Relaxed structures from a DFT study of a vacancy of O next to a vacancy of Zr in HfZrO4 (Pc)

They can include metastable forms and reference structures, such as a clean host or a free molecule. Learned potentials proposed many of the starting structures, and made any amorphous part.

A periodic cell (Hf24O95Zr23), relaxed in HSE06:
142
Lattice="-5.2731 -10.1022 5.0861 -5.25 5.0511 -10.1482 5.2808 -5.0511 -10.1641" pbc="T T T"
O -1.306 -4.789 -16.427
O -1.443 0.117 -16.378
O -3.174 -2.783 -16.034
Hf -2.417 -6.273 -15.176
Hf -2.56 -1.041 -15.16
Hf 0.296 -4.072 -15.117
O -3.749 -5.179 -13.949
O -1.128 -4.95 -13.89
O -3.816 -0.122 -13.892
O -1.189 0.179 -13.895
O -1.778 -2.273 -13.647
O 0.744 -2.876 -13.458
O -4.46 -2.791 -13.483
O -4.547 -7.868 -13.435
O -1.892 -7.285 -13.427
Zr -2.727 -3.843 -12.675
Zr 2.514 -3.825 -12.679
Zr -0.14 -1.186 -12.671
Zr -2.817 -8.973 -12.648
Zr -0.145 -6.314 -12.603
Zr -5.401 -6.245 -12.647
Zr -2.787 1.252 -12.597
O 3.872 -4.873 -11.491
O -1.344 -9.915 -11.414
O -4.042 -5.182 -11.409
O 1.237 -5.206 -11.406
O -1.418 -4.885 -11.382
O -4.074 -0.177 -11.352
O -1.44 0.163 -11.378
O -3.914 -10.226 -11.338
O -3.396 -7.83 -10.898
O -5.994 -7.271 -10.879
O -3.354 -2.794 -10.933
O 1.904 -2.823 -10.909
O -6.01 -2.217 -10.898
O -0.765 -2.218 -10.912
O -0.731 -7.255 -10.833
O -3.441 2.232 -10.824
Hf -2.496 -11.232 -10.193
Hf -5.086 -9 -10.191
Hf 2.868 -6.144 -10.18
Hf -5.225 1.231 -10.164
Hf 0.212 -8.937 -10.14
Hf -2.471 -6.232 -10.125
Hf -5.079 -3.867 -10.148
Hf 0.184 -3.871 -10.145
Hf -2.491 -1.128 -10.097
O 3.893 -4.709 -9.01
O -1.209 -9.92 -8.886
O 1.423 -5.307 -8.851
O -3.814 -5.192 -8.872
O -6.426 -4.878 -8.876
O -1.185 -4.852 -8.86
O -6.479 0.072 -8.869
O -1.143 0.161 -8.872
O -3.85 -10.309 -8.842
O -3.826 0.112 -8.811
O 3.594 -7.45 -8.561
O -1.918 -12.282 -8.372
O -4.539 -7.914 -8.361
O 0.745 -2.884 -8.384
O -4.494 -2.771 -8.416
O -5.505 2.443 -8.448
O 0.822 -7.915 -8.347
O -7.204 -7.214 -8.316
O -1.895 -7.236 -8.327
O -7.167 -2.22 -8.337
O -1.925 -2.158 -8.34
Zr -0.169 -11.302 -7.593
Zr 2.492 -8.986 -7.594
Zr -2.795 -8.924 -7.6
Zr -5.41 -6.255 -7.606
Zr -0.138 -6.236 -7.614
Zr -8.062 -3.871 -7.588
Zr -2.76 -3.871 -7.6
Zr 2.566 -3.933 -7.609
Zr -5.407 -1.191 -7.588
Zr -0.09 -1.212 -7.644
Zr -2.665 1.195 -7.472
O -9.326 -5.23 -6.361
O -4.057 -10.272 -6.321
O 1.256 -10.254 -6.333
O -1.403 -9.919 -6.33
O -4.048 -5.247 -6.334
O 1.182 -5.202 -6.309
O -1.417 -4.879 -6.324
O -6.672 -4.847 -6.324
O -3.968 -0.256 -6.302
O -1.37 0.153 -6.34
O -0.717 -2.21 -5.852
O -0.722 -12.309 -5.814
O -3.341 -7.899 -5.798
O -6.019 -7.279 -5.828
O -0.665 -7.251 -5.796
O -3.352 -2.889 -5.816
O -8.626 -2.808 -5.843
O 1.9 -2.846 -5.788
O -5.963 -2.182 -5.803
O -3.552 2.219 -5.841
Hf -5.084 -8.917 -5.067
Hf 0.224 -8.915 -5.061
Hf -7.746 -6.189 -5.065
Hf -2.433 -6.232 -5.059
Hf -5.082 -3.903 -5.063
Hf 0.172 -3.839 -5.056
Hf -2.419 -1.238 -5.095
Hf 0.177 -14.018 -5.001
Hf -2.42 -11.29 -5.047
O -8.96 -5.053 -3.914
O -3.797 -10.262 -3.809
O -1.135 -9.906 -3.809
O -3.783 -5.218 -3.798
O -6.386 -4.948 -3.801
O -1.166 -4.891 -3.783
O -3.801 -0.205 -3.794
O -1.203 0.177 -3.849
O -1.914 -2.219 -3.356
O -4.574 -7.911 -3.283
O -1.906 -7.252 -3.273
O -7.317 -7.245 -3.274
O -4.553 -2.877 -3.278
O 0.712 -2.844 -3.274
O -1.945 -12.231 -3.22
Zr -0.158 -1.153 -2.574
Zr -2.776 -8.925 -2.533
Zr -5.411 -6.238 -2.514
Zr -0.155 -6.239 -2.502
Zr -2.784 -3.84 -2.514
O -4.047 -10.289 -1.27
O -1.427 -9.911 -1.251
O -4.05 -5.255 -1.243
O -1.448 -4.873 -1.229
O -0.826 -2.21 -0.898
O -3.399 -7.898 -0.759
O -6.123 -7.335 -0.807
O -3.41 -2.817 -0.765
Hf -2.456 -11.295 -0.001
Hf -5.084 -8.928 -0.001
Hf -2.476 -6.261 0.022
O -3.83 -10.261 1.246
O -3.855 -5.256 1.284
O -4.573 -7.9 1.765

A periodic cell (Hf24O95Zr23, charge +1, net moment 1 μB), relaxed in HSE06:
142
Lattice="-5.2731 -10.1022 5.0861 -5.25 5.0511 -10.1482 5.2808 -5.0511 -10.1641" pbc="T T T"
O -1.299 -4.76 -16.453
O -1.445 0.235 -16.4
Hf -2.588 -0.994 -15.292
Hf -2.42 -6.229 -15.244
Hf 0.294 -4.011 -15.089
O -0.94 -2.234 -14.825
O -3.804 -5.245 -13.954
O -1.172 -4.907 -13.893
O -3.829 -0.16 -13.926
O -1.239 0.2 -13.875
O -1.789 -2.28 -13.654
O -1.902 -7.246 -13.454
O -4.45 -2.851 -13.451
O -4.55 -7.891 -13.405
O 0.781 -2.95 -13.266
Zr -2.761 -8.927 -12.748
Zr -5.433 -6.24 -12.691
Zr -0.073 -1.171 -12.689
Zr -0.125 -6.285 -12.615
Zr -2.797 -4.006 -12.639
Zr 2.544 -3.879 -12.608
Zr -2.767 1.227 -12.638
O -3.949 -10.151 -11.353
O -1.389 -9.959 -11.422
O -4.02 -5.26 -11.408
O 1.227 -5.227 -11.397
O -1.421 -4.924 -11.377
O 3.902 -4.935 -11.432
O -4.047 -0.227 -11.395
O -1.411 0.16 -11.375
O -0.756 -7.289 -10.869
O -3.334 -2.844 -10.942
O -5.988 -2.205 -10.896
O -0.761 -2.216 -10.923
O -3.374 -8.009 -10.843
O -5.969 -7.201 -10.842
O 1.939 -2.858 -10.825
O -3.404 2.199 -10.832
Hf -5.156 1.099 -10.282
Hf 0.192 -3.889 -10.155
Hf -2.425 -11.288 -10.131
Hf -5.203 -8.921 -10.13
Hf 0.207 -8.947 -10.143
Hf -2.463 -6.28 -10.109
Hf -5.08 -3.863 -10.147
Hf -2.439 -1.172 -10.113
Hf 2.892 -6.244 -10.045
O 3.877 -4.669 -8.983
O -3.853 -10.317 -8.873
O -1.199 -9.955 -8.89
O 1.379 -5.294 -8.86
O -3.834 -5.203 -8.882
O -1.22 -4.88 -8.887
O -6.442 -4.843 -8.871
O -6.398 0.156 -8.893
O -1.149 0.161 -8.854
O -3.828 0.191 -8.822
O -1.901 -12.312 -8.368
O 0.684 -7.939 -8.352
O 3.403 -7.358 -8.447
O 0.714 -2.883 -8.373
O -4.493 -2.747 -8.43
O -4.572 -7.924 -8.334
O -7.203 -7.207 -8.322
O -1.939 -7.24 -8.327
O -7.16 -2.163 -8.319
O -1.922 -2.157 -8.344
Zr -0.131 -11.289 -7.572
Zr -2.796 -8.932 -7.608
Zr 2.515 -8.863 -7.634
Zr -5.423 -6.231 -7.604
Zr -0.156 -6.238 -7.621
Zr -2.771 -3.872 -7.612
Zr 2.525 -3.894 -7.65
Zr -8.053 -3.845 -7.58
Zr -0.091 -1.212 -7.624
Zr -5.39 -1.147 -7.581
Zr -2.613 1.189 -7.461
O -4.041 -10.292 -6.333
O 1.254 -10.261 -6.322
O -1.4 -9.916 -6.344
O -9.298 -5.232 -6.344
O -4.048 -5.234 -6.345
O 1.17 -5.166 -6.349
O -1.429 -4.868 -6.342
O -6.663 -4.84 -6.327
O -3.944 -0.213 -6.302
O -1.355 0.146 -6.304
O 1.941 -7.812 -5.878
O -3.587 2.297 -5.87
O -0.717 -12.313 -5.802
O -3.351 -7.915 -5.804
O -6.006 -7.258 -5.811
O -0.703 -7.233 -5.786
O -3.353 -2.875 -5.816
O -8.617 -2.815 -5.823
O 1.896 -2.826 -5.764
O -5.961 -2.158 -5.811
O -0.722 -2.204 -5.829
Hf -2.422 -11.279 -5.051
Hf -5.089 -8.915 -5.066
Hf 0.213 -8.903 -5.092
Hf -7.743 -6.201 -5.082
Hf -2.453 -6.225 -5.079
Hf -5.083 -3.882 -5.076
Hf -2.425 -1.234 -5.058
Hf 0.162 -14.033 -4.991
Hf 0.158 -3.833 -5.049
O -8.984 -5.105 -3.881
O -3.814 -10.265 -3.812
O -1.165 -9.891 -3.823
O -3.819 -5.227 -3.811
O -6.413 -4.909 -3.805
O -1.192 -4.898 -3.808
O -3.805 -0.21 -3.776
O -1.189 0.161 -3.806
O -4.584 -7.915 -3.275
O -1.918 -7.251 -3.278
O -7.315 -7.238 -3.276
O -4.562 -2.873 -3.283
O -1.908 -2.226 -3.304
O -1.961 -12.196 -3.199
O 0.701 -2.884 -3.233
Zr -0.173 -6.28 -2.558
Zr -2.786 -8.924 -2.535
Zr -5.427 -6.233 -2.529
Zr -2.811 -3.859 -2.524
Zr -0.149 -1.174 -2.522
O -4.035 -10.281 -1.26
O -1.409 -9.889 -1.261
O -4.061 -5.273 -1.256
O -1.426 -4.894 -1.272
O -6.122 -7.367 -0.808
O -3.399 -2.849 -0.763
O -0.73 -2.239 -0.76
O -3.383 -7.898 -0.732
Hf -2.466 -11.264 0.002
Hf -5.071 -8.942 0.03
Hf -2.469 -6.253 0.03
O -3.833 -10.268 1.272
O -3.819 -5.223 1.272
O -4.552 -7.889 1.776

A periodic cell (Hf24O95Zr23, charge -1, net moment 1 μB), relaxed in HSE06:
142
Lattice="-5.2731 -10.1022 5.0861 -5.25 5.0511 -10.1482 5.2808 -5.0511 -10.1641" pbc="T T T"
O -1.323 -4.791 -16.46
O -1.454 0.246 -16.395
Hf -2.434 -6.247 -15.211
O -0.66 -2.093 -15.238
Hf -2.484 -1.072 -15.228
Hf 0.261 -3.971 -15.119
O -3.792 -5.226 -13.95
O -1.172 -4.905 -13.91
O -3.817 -0.165 -13.932
O -1.212 0.242 -13.888
O -4.568 -7.897 -13.417
O -1.904 -7.267 -13.438
O -4.523 -2.868 -13.436
O -1.923 -2.182 -13.417
O 0.737 -2.959 -13.275
Zr -2.821 -8.974 -12.669
Zr -5.415 -6.249 -12.655
Zr -2.776 -3.905 -12.659
Zr -0.142 -1.201 -12.719
Zr -2.758 1.212 -12.657
Zr -0.148 -6.277 -12.628
Zr 2.528 -3.872 -12.633
O 3.897 -4.931 -11.451
O -1.338 -9.918 -11.424
O -4.049 -5.19 -11.404
O 1.228 -5.235 -11.4
O -1.42 -4.887 -11.388
O -4.05 -0.221 -11.401
O -1.422 0.171 -11.371
O -3.9 -10.233 -11.35
O -3.391 -7.84 -10.901
O -3.339 -2.827 -10.884
O -5.99 -2.193 -10.894
O -0.737 -2.191 -10.85
O -5.975 -7.23 -10.844
O -0.73 -7.249 -10.842
O 1.94 -2.87 -10.828
O -3.404 2.198 -10.831
Hf -5.152 1.103 -10.286
Hf -2.486 -11.237 -10.193
Hf -5.093 -9.005 -10.209
Hf 0.196 -3.892 -10.151
Hf 0.201 -8.937 -10.145
Hf -2.475 -6.24 -10.124
Hf 2.886 -6.237 -10.06
Hf -5.084 -3.852 -10.141
Hf -2.433 -1.167 -10.106
O 3.878 -4.683 -8.994
O -3.859 -10.317 -8.852
O -1.221 -9.938 -8.897
O 1.38 -5.301 -8.861
O -3.833 -5.19 -8.873
O -6.438 -4.851 -8.868
O -1.212 -4.843 -8.867
O -6.402 0.154 -8.896
O -3.831 0.189 -8.83
O -1.136 0.156 -8.849
O 3.376 -7.37 -8.459
O -1.928 -12.303 -8.361
O -4.552 -7.92 -8.356
O 0.715 -2.893 -8.356
O -4.508 -2.757 -8.396
O 0.673 -7.947 -8.328
O -7.216 -7.191 -8.301
O -1.944 -7.223 -8.322
O -7.172 -2.171 -8.332
O -1.943 -2.136 -8.307
Zr -0.167 -11.292 -7.59
Zr -2.808 -8.931 -7.608
Zr 2.501 -8.87 -7.621
Zr -5.414 -6.255 -7.613
Zr -0.158 -6.234 -7.616
Zr -8.056 -3.854 -7.586
Zr -2.773 -3.868 -7.6
Zr 2.539 -3.92 -7.626
Zr -5.407 -1.153 -7.572
Zr -0.088 -1.228 -7.61
Zr -2.608 1.175 -7.462
O -9.301 -5.239 -6.363
O -4.056 -10.298 -6.333
O 1.231 -10.284 -6.327
O -1.41 -9.92 -6.338
O -4.05 -5.24 -6.34
O 1.195 -5.207 -6.334
O -1.424 -4.874 -6.334
O -6.667 -4.843 -6.327
O -3.966 -0.232 -6.312
O -1.35 0.135 -6.301
O -0.724 -12.317 -5.81
O -3.353 -7.916 -5.798
O 1.955 -7.859 -5.835
O -5.996 -7.266 -5.814
O -0.705 -7.242 -5.778
O -3.353 -2.888 -5.791
O -8.621 -2.825 -5.83
O 1.883 -2.822 -5.772
O -5.97 -2.174 -5.807
O -0.724 -2.218 -5.813
O -3.462 2.196 -5.839
Hf -5.086 -8.936 -5.075
Hf 0.207 -8.926 -5.088
Hf -7.739 -6.202 -5.082
Hf -2.452 -6.232 -5.077
Hf -5.097 -3.892 -5.067
Hf 0.184 -3.864 -5.061
Hf -2.437 -1.228 -5.055
Hf 0.162 -14.037 -5.003
Hf -2.428 -11.293 -5.047
O -8.984 -5.097 -3.912
O -3.811 -10.272 -3.809
O -1.168 -9.908 -3.811
O -3.814 -5.227 -3.81
O -6.408 -4.937 -3.807
O -1.19 -4.896 -3.81
O -3.806 -0.203 -3.782
O -1.187 0.162 -3.816
O -4.582 -7.922 -3.276
O -7.318 -7.246 -3.274
O -1.936 -7.243 -3.27
O -4.565 -2.876 -3.275
O -1.917 -2.215 -3.292
O -1.961 -12.21 -3.195
O 0.7 -2.89 -3.238
Zr -0.167 -6.272 -2.564
Zr -2.783 -8.932 -2.536
Zr -5.416 -6.238 -2.526
Zr -2.814 -3.855 -2.527
Zr -0.148 -1.175 -2.537
O -4.039 -10.277 -1.262
O -1.422 -9.893 -1.251
O -4.042 -5.271 -1.258
O -1.423 -4.883 -1.275
O -6.094 -7.335 -0.808
O -3.392 -2.857 -0.758
O -0.726 -2.232 -0.759
O -3.377 -7.897 -0.731
Hf -2.45 -11.284 0.003
Hf -5.078 -8.929 0.021
Hf -2.471 -6.245 0.023
O -3.834 -10.266 1.261
O -3.83 -5.223 1.268
O -4.563 -7.893 1.776

A periodic cell (Hf24O95Zr23, charge -2), relaxed in HSE06:
142
Lattice="-5.2731 -10.1022 5.0861 -5.25 5.0511 -10.1482 5.2808 -5.0511 -10.1641" pbc="T T T"
Zr -0.13 -1.149 -17.726
O -1.389 -4.845 -16.49
O -1.371 0.205 -16.485
O -0.693 -2.183 -15.967
Hf -2.457 -6.205 -15.246
Hf 0.184 -3.884 -15.231
Hf -2.445 -1.18 -15.21
O -3.696 -5.089 -14.078
O -1.126 -4.927 -13.968
O -3.801 -0.166 -13.951
O -3.809 -9.915 -13.931
O -1.184 0.182 -13.93
O -2.033 -7.242 -13.433
O 0.716 -2.867 -13.439
O -4.562 -2.84 -13.417
O -1.898 -2.197 -13.436
Zr -0.127 -6.228 -12.688
Zr -2.81 -3.913 -12.672
Zr 2.469 -3.845 -12.698
Zr -0.146 -1.187 -12.664
Zr -2.771 1.196 -12.654
Zr -2.596 -8.935 -12.543
O -3.973 -10.309 -11.415
O -1.335 -9.964 -11.377
O 1.251 -5.262 -11.426
O -3.878 -5.172 -11.355
O -1.324 -4.852 -11.425
O 3.869 -4.873 -11.45
O -4.044 -0.13 -11.398
O -1.404 0.188 -11.394
O -0.766 -7.306 -10.957
O -3.356 -7.925 -10.889
O 1.896 -2.853 -10.928
O -3.38 -2.778 -10.904
O -0.717 -2.179 -10.851
O -5.958 -2.16 -10.833
O -3.333 2.213 -10.819
O -5.981 -7.247 -10.455
Hf -2.478 -6.181 -10.19
Hf -5.079 -3.954 -10.212
Hf 0.205 -3.87 -10.151
Hf -2.444 -11.309 -10.13
Hf -5.07 -8.905 -10.084
Hf 0.211 -8.92 -10.144
Hf 2.822 -6.235 -10.146
Hf -2.463 -1.174 -10.135
Hf -5.081 1.204 -10.133
O -3.801 -10.299 -8.861
O -1.175 -9.932 -8.9
O -3.847 -5.26 -8.854
O 1.462 -5.213 -8.899
O -1.21 -4.881 -8.895
O 4.143 -4.89 -8.919
O -3.83 -0.145 -8.868
O -6.437 0.194 -8.862
O -1.211 0.215 -8.867
O -6.45 -4.839 -8.806
O -1.911 -12.302 -8.365
O 0.718 -7.893 -8.382
O -1.927 -7.247 -8.35
O 3.357 -7.225 -8.36
O -4.523 2.277 -8.366
O -4.551 -2.87 -8.349
O 0.665 -2.892 -8.327
O -7.208 -2.159 -8.306
O -1.944 -2.169 -8.33
O -4.559 -7.976 -8.224
O -7.26 -7.164 -8.158
Zr -0.137 -11.276 -7.623
Zr -2.76 -8.93 -7.575
Zr 2.479 -8.9 -7.599
Zr -5.433 -6.258 -7.595
Zr -0.168 -6.24 -7.591
Zr -8.032 -3.868 -7.593
Zr -2.806 -3.876 -7.611
Zr 2.498 -3.812 -7.613
Zr -5.41 -1.205 -7.611
Zr -0.151 -1.177 -7.613
Zr -2.776 1.19 -7.6
O 1.228 -10.288 -6.379
O -1.378 -9.97 -6.381
O -4.041 -10.278 -6.323
O -9.314 -5.272 -6.327
O -4.055 -5.237 -6.324
O 1.21 -5.24 -6.33
O -6.691 -4.851 -6.271
O -1.419 -4.869 -6.334
O -4.047 -0.181 -6.338
O -1.418 0.181 -6.339
O -0.71 -12.324 -5.838
O -3.339 -7.915 -5.76
O 1.911 -7.874 -5.848
O -0.72 -7.258 -5.799
O -8.671 -2.851 -5.755
O -3.353 -2.857 -5.798
O 1.915 -2.832 -5.819
O -5.984 -2.199 -5.799
O -0.716 -2.188 -5.78
O -3.351 2.173 -5.784
O -5.986 -7.218 -5.706
Hf 0.116 -14.048 -5.227
Hf -5.069 -8.943 -5.059
Hf -5.083 -3.88 -5.067
Hf 0.197 -3.878 -5.086
Hf -2.449 -1.174 -5.079
Hf -2.389 -11.28 -4.99
Hf 0.164 -8.982 -5.005
Hf -7.7 -6.209 -5.016
Hf -2.431 -6.246 -5.043
O -1.389 -9.738 -3.913
O -3.893 -10.349 -3.789
O -3.808 -5.219 -3.803
O -6.4 -4.892 -3.752
O -1.179 -4.857 -3.804
O -3.813 -0.17 -3.81
O -1.188 0.165 -3.82
O -1.923 -12.419 -3.392
O -4.553 -7.948 -3.26
O -4.577 -2.866 -3.268
O 0.697 -2.881 -3.273
O -1.939 -2.18 -3.27
O -7.226 -7.172 -3.2
O -1.954 -7.162 -3.192
Zr -0.153 -1.209 -2.582
Zr -2.724 -8.981 -2.53
Zr -5.358 -6.286 -2.509
Zr -0.154 -6.238 -2.504
Zr -2.776 -3.876 -2.535
O -4.055 -10.27 -1.263
O -4.033 -5.217 -1.26
O -1.417 -4.835 -1.247
O -1.47 -9.803 -1.144
O -3.389 -7.86 -0.694
O -5.993 -7.268 -0.713
O -3.359 -2.844 -0.725
O -0.725 -2.182 -0.746
Hf -2.389 -11.258 0.006
Hf -5.063 -8.933 0.013
Hf -2.439 -6.233 0.004
O -3.829 -10.275 1.282
O -3.827 -5.215 1.263
O -4.569 -7.946 1.846

A periodic cell (Hf24O95Zr23, charge -3, net moment 1 μB), relaxed in HSE06:
142
Lattice="-5.2731 -10.1022 5.0861 -5.25 5.0511 -10.1482 5.2808 -5.0511 -10.1641" pbc="T T T"
O -1.375 -4.853 -16.487
O -1.448 0.299 -16.392
O -0.703 -2.175 -15.52
Hf -2.439 -6.229 -15.218
Hf 0.211 -3.846 -15.201
Hf -2.37 -1.15 -15.236
O -3.803 -5.215 -13.956
O -3.811 -0.172 -13.964
O -1.183 -4.86 -13.939
O -1.183 0.213 -13.908
O -4.564 -7.887 -13.415
O -1.901 -7.237 -13.434
O -4.558 -2.873 -13.415
O 0.717 -2.929 -13.316
O -1.997 -2.106 -13.238
Zr -2.8 -8.957 -12.668
Zr -5.409 -6.237 -12.657
Zr -0.141 -6.231 -12.677
Zr -2.774 -3.856 -12.661
Zr 2.508 -3.878 -12.673
Zr -0.157 -1.211 -12.7
Zr -2.764 1.173 -12.686
O 3.9 -4.908 -11.477
O -3.875 -10.224 -11.362
O -1.323 -9.894 -11.429
O -4.046 -5.19 -11.403
O 1.233 -5.225 -11.416
O -1.406 -4.866 -11.401
O -4.033 -0.197 -11.422
O -1.4 0.195 -11.384
O -3.38 -7.833 -10.899
O -0.715 -7.231 -10.857
O -5.967 -2.187 -10.883
O -5.959 -7.214 -10.836
O -3.338 -2.859 -10.819
O 1.948 -2.871 -10.845
O -0.687 -2.182 -10.821
O -3.352 2.18 -10.833
Hf -2.475 -11.243 -10.197
Hf -5.08 -9.01 -10.221
Hf 0.204 -8.921 -10.154
Hf -5.085 1.155 -10.192
Hf -2.459 -6.226 -10.141
Hf 2.892 -6.228 -10.085
Hf -5.087 -3.86 -10.129
Hf 0.207 -3.89 -10.145
Hf -2.427 -1.172 -10.138
O 3.887 -4.681 -9.006
O -3.849 -10.314 -8.863
O -1.212 -9.929 -8.897
O 1.383 -5.297 -8.88
O -3.83 -5.22 -8.873
O -6.445 -4.872 -8.866
O -1.207 -4.851 -8.873
O -3.792 -0.098 -8.895
O -6.408 0.147 -8.891
O -1.152 0.165 -8.87
O 3.312 -7.358 -8.478
O -1.93 -12.287 -8.333
O 0.656 -7.951 -8.325
O -4.556 -7.932 -8.344
O -7.208 -7.213 -8.306
O -1.945 -7.225 -8.333
O 0.721 -2.887 -8.348
O -4.548 -2.843 -8.332
O -7.177 -2.189 -8.349
O -1.932 -2.163 -8.317
Zr -0.163 -11.293 -7.597
Zr -2.804 -8.933 -7.617
Zr 2.505 -8.874 -7.619
Zr -5.413 -6.262 -7.608
Zr -0.149 -6.234 -7.617
Zr -8.056 -3.857 -7.588
Zr -2.78 -3.866 -7.606
Zr 2.543 -3.925 -7.626
Zr -5.401 -1.158 -7.586
Zr -0.118 -1.214 -7.611
Zr -2.727 1.183 -7.566
O -9.302 -5.249 -6.361
O 1.215 -5.217 -6.357
O -4.047 -10.294 -6.333
O 1.21 -10.288 -6.332
O -1.416 -9.917 -6.336
O -4.044 -5.242 -6.334
O -6.672 -4.851 -6.326
O -1.416 -4.872 -6.338
O -4.004 -0.221 -6.338
O -1.384 0.162 -6.333
O -0.712 -12.301 -5.791
O -3.345 -7.913 -5.798
O 1.92 -7.885 -5.816
O -5.973 -7.248 -5.794
O -0.713 -7.238 -5.781
O -3.343 -2.876 -5.791
O -8.622 -2.822 -5.839
O 1.888 -2.815 -5.782
O -5.975 -2.187 -5.795
O -0.721 -2.205 -5.811
O -3.332 2.161 -5.777
Hf -5.082 -8.936 -5.076
Hf 0.199 -8.924 -5.084
Hf -7.733 -6.207 -5.063
Hf -2.447 -6.227 -5.075
Hf -5.086 -3.878 -5.069
Hf 0.206 -3.874 -5.081
Hf -2.454 -1.18 -5.079
Hf 0.168 -14.03 -5.011
Hf -2.431 -11.296 -5.05
O -8.961 -5.064 -3.917
O -3.817 -10.269 -3.811
O -1.183 -9.905 -3.807
O -3.8 -5.216 -3.804
O -6.394 -4.917 -3.804
O -1.182 -4.879 -3.816
O -3.814 -0.197 -3.793
O -1.191 0.176 -3.835
O -4.57 -7.917 -3.273
O -7.27 -7.225 -3.255
O -1.937 -7.227 -3.265
O -4.563 -2.865 -3.273
O 0.712 -2.883 -3.258
O -1.918 -2.192 -3.297
O -1.957 -12.209 -3.195
Zr -0.15 -6.235 -2.558
Zr -0.151 -1.176 -2.552
Zr -2.782 -8.923 -2.537
Zr -5.4 -6.228 -2.522
Zr -2.79 -3.842 -2.523
O -4.046 -10.27 -1.27
O -4.026 -5.252 -1.26
O -1.416 -4.872 -1.267
O -1.424 -9.891 -1.248
O -6.009 -7.26 -0.753
O -3.385 -2.845 -0.761
O -0.71 -2.219 -0.768
O -3.357 -7.898 -0.732
Hf -2.446 -11.287 0.005
Hf -5.09 -8.919 -0.001
Hf -2.453 -6.228 0.012
O -3.835 -10.266 1.255
O -3.824 -5.221 1.264
O -4.572 -7.904 1.784
